Computed values

crystal & space group & theory & remark & result \\
\hline
La2Ni4CuSb3 & P-4m2 & r²SCAN & - & electrons per atom (filled shells, Cu 3d) 9.8; band centre from the Fermi level (filled shells, Cu 3d) -2.74 eV; electrons per atom (filled shells, Sb 5s) 1.5; band centre from the Fermi level (filled shells, Sb 5s) -10.15 eV; electrons per atom (filled shells, Sb 5p) 3.6; band centre from the Fermi level (filled shells, Sb 5p) -3.63 eV \\
Ca3Rh4Si4 & I-43m & r²SCAN & metallic, and in good metals electrons carry most of the heat & bulk over shear modulus 2.38; longitudinal sound speed 6.02 km/s; transverse sound speed 3.13 km/s; mean sound speed 3.50 km/s; Debye temperature 394 K; minimum lattice thermal conductivity 0.98 W/(m K) \\
CuAsTe3 & Cmc21 & r2SCAN+rVV10 shifted to the HSE06 gap & - & refractive index at 589 nm (along a) 4.85; refractive index at 589 nm (along b) 5.08; refractive index at 589 nm (along c) 4.53 \\
Ta2Co2AlSb & I-42d & r²SCAN & - & formation energy -0.35 eV/atom \\